Computed values

formula	symmetry	case	method	remark	result
α-gallium(III) nitride	-	As on the N site complexed with Zn on the Ga site, charge 0, spin 1/2, about Cs symmetry	r²SCAN on HSE06 geometries	-	total spin-up minus spin-down population of the As atoms 0.43 electrons; total spin-up minus spin-down population of the Ga atoms 0.05 electrons; total spin-up minus spin-down population of the N atoms 0.42 electrons; total spin-up minus spin-down population of the Zn atoms 0.10 electrons
zinc-blende GaAs	F-43m	Si on Ga's site next to interstitial H, charge +1, spin 1/2, about C3v symmetry	r²SCAN on HSE06 geometries	this charge is never the stable one	total spin-up minus spin-down population of the As atoms 0.63 electrons; total spin-up minus spin-down population of the Ga atoms 0.10 electrons; total spin-up minus spin-down population of the H atoms 0.13 electrons; total spin-up minus spin-down population of the Si atoms 0.14 electrons
4H-silicon carbide	-	As on the Si site complexed with vanadium on the Si site, 4H polytype, charge 0, spin 1, on the hexagonal site of Si and the quasi-cubic site of Si, about Cs symmetry	PBEsol on HSE06 geometries	-	total spin-up minus spin-down population of the As atoms 0.02 electrons; total spin-up minus spin-down population of the C atoms 0.10 electrons; total spin-up minus spin-down population of the Si atoms 0.19 electrons; total spin-up minus spin-down population of the V atoms 1.69 electrons
rutile germania	P4_2/mnm, no. 136	As on the Ge site complexed with F on the O site, charge +1, spin 1/2, about Cs symmetry	PBEsol on HSE06 geometries	this charge is never the stable one	total spin-up minus spin-down population of the As atoms 0.29 electrons; total spin-up minus spin-down population of the F atoms 0.06 electrons; total spin-up minus spin-down population of the Ge atoms 0.07 electrons; total spin-up minus spin-down population of the O atoms 0.57 electrons